HISS predicts that interstitial H near the interface of SiO2 on relaxed Si0.75Ge0.25(001) (d = 5.8 Å from interface 2 into a-SiO2, bonding: 1 O (q = +1), 1 Si (q = -1)) (remark: one site in one model; its depth differs with its charge; the same calculation in HSE06 missed its lab check) has a trap energy ET − EV for the +1/-1 transition, with respect to the Si0.75Ge0.25 valence band of 0.72 eV.